DFT-PBEsol predicts that Co4TaZrSi4 (C2/m) has a mean distance between the tantalum site and the 16 closest atoms of 2.910 angstrom.